DFT results

GdNiAl(101̄0) surface [P6̄2m, #189], t_film = 11.8 Å by DFT-HSE06 (remark: doubtful: it includes the strain energy of another functional's geometry) → surface energy σ 1.46 J/m^2
Ag₃Cu₂Al₂(112̄0) surface [R3m, #160], t_film = 4.2 Å by DFT (LDA) (remark: doubtful: it includes the strain energy of another functional's geometry) → surface energy σ 1.42 J/m^2
CrIrNi [P2₁/m, #11] by DFT-PBEsol → frequency of the lowest Γ-point optical mode (negative values denote imaginary frequencies) 127.3 cm^-1
La₁₀In₃Sb₃ [P6̄2m, #189], neutral point defect V_In, 32-atom host supercell, chemical potentials taken from the elemental phases by DFT-HSE06 (remark: doubtful: it includes the strain energy of another functional's geometry) → defect formation energy 2.02 eV
La2Rh3GaSi4 [P-4m2], neutral Rh vacancy (5-fold site), 30-atom cell, from the pure elements by DFT-HSE06 (remark: doubtful: it includes the strain energy of another functional's geometry) → defect formation energy 2.71 eV
Ti₂RuRh(110) surface [Fm3̄m, #225], t_film = 6.5 Å by DFT-HSE06 → workfunction 4.55 eV
MgHg₄STe₄(100) surface [I4̄m2, #119], t_film = 6.8 Å by r2SCAN+D3(BJ)-ATM → CBM depth below vacuum 4.31 eV
ScTiNi(001) surface [Pnma, #62], t_film = 3.7 Å by DFT-HSE06 → calculated bandgap 0.00 eV